Calculated properties

We ran DFT (r2SCAN) on CoB (Pnma) (face: (1 0 1), rich: B) and found that its surface energy of the most stable (101) termination in the B-rich limit is 2.46 J/m2 and its Φ of the (101) surface (lowest-energy termination, B-rich limit) is 5.08 eV.